Computed values

1. gas-phase dissociative ionization e⁻ + TeH(OSiMe3) → Te(OSiMe3) + H⁺ + 2 e⁻: r2SCAN-D4//ωB97X-D3(BJ) (remark: not checked against measurements) thermochemical threshold at 0 K 16.14 eV
2. tetragonal (P42/nmc) ZrO2 with Se on 1.56% of the anion sites, stress-free, Zr32O63Se cell: r2SCAN+rVV10 (remark: the tetragonal cell is distorted, and is tetragonal only on average) average Bader charge per Zr atom 2.68 e, average Bader charge per O atom -1.35 e, average Bader charge per Se atom -1.05 e